* 4H-SiC (P63mc), Zn on Si's site, 4H polytype, charge -1, spin 1/2, on the hexagonal site of Si, about Cs symmetry, nucleus: C with 4 Si at 1.88 to 1.90 Å, 5.99 Å from the atom with the most spin, mean of 2 alike: PBEsol on HSE06 geometries (remark: a mean over unlike nuclei or directions) ¹³C Fermi contact term a 3.63 MHz, anisotropic ¹³C HFC A$_{aniso}$ (A∥ = A$_{iso}$ + 2A_aniso) 3.17 MHz, spin-up minus spin-down electron count in the atom's Voronoi cell 0.028 electrons